Within LAK, Mn3S2Se in I-4m2, No. 119 (no spin) (remark: doubtful: it includes the strain energy of another functional's geometry) is found to have an energy relative to the ferromagnetic start of 2595 meV per Mn atom.
Within WC, alpha-manganese sulphate (spins alternating (001) planes) (remark: doubtful: it includes the strain energy of another functional's geometry) is found to have an energy relative to the ferromagnetic start of -23.81 meV per Mn atom.
Within TPSS, La2Mn2O3Se2 in I4/mmm, No. 139 (no spin) (remark: doubtful: it includes the strain energy of another functional's geometry) is found to have an energy relative to the ferromagnetic start of 1102 meV per Mn atom.
pyrochlore Y2Mn2O7 (no spin) was studied in LDA (VWN)+U (remark: doubtful: it includes the strain energy of another functional's geometry), where its energy relative to the ferromagnetic start equals 2472 meV per Mn atom.
Within TPSS, Nb2MnB2 in P4/mbm, No. 127 (no spin) (remark: doubtful: it includes the strain energy of another functional's geometry) is found to have an energy relative to the ferromagnetic start of 13.51 meV per Mn atom.
Within LDA, CsMnP in P4/nmm (no spin) (remark: doubtful: it includes the strain energy of another functional's geometry) is found to have an energy relative to the ferromagnetic start of 71.64 meV per Mn atom.
Within PBE, manganese tetraboride in Immm, No. 71 (spins alternating (110) planes) (remark: doubtful: it includes the strain energy of another functional's geometry) is found to have an energy relative to the ferromagnetic start of 50.11 meV per Mn atom.
Within r2SCAN, Na2Mn2PAs in P4mm, No. 99 (no spin) (remark: doubtful: it includes the strain energy of another functional's geometry) is found to have an energy relative to the ferromagnetic start of 461.0 meV per Mn atom.